DFT results

DFT-r2SCAN gives a Zn atom (neighbours O at 1.92, 1.97, 2.00 and 2.00 Å; nearest metal Zn at 3.17 Å; 3.14 Å from the defect) at an O vacancy holding one H (charge 0; as H on metal; the missing O was bonded to 2 In and 1 Ga; nearest metals Ga at 1.8 Å, In at 2.0 Å, In at 3.0 Å, Zn at 3.1 Å and In at 3.8 Å) in low-density amorphous InGaZnO₄ (4.75 g/cm³) (remark: not checked against measurements; a learned potential made the glass; the isotropic part lacks core polarization; this form is never the stable one in HSE06) an isotropic HFCC of ⁶⁷Zn of 6.8 MHz, a zinc-67 principal hyperfine parameter A of smallest magnitude of 5.4 MHz, a principal ⁶⁷Zn HFCC (middle in magnitude) of 6.4 MHz and a largest-magnitude principal value of the ⁶⁷Zn hyperfine tensor of 8.5 MHz.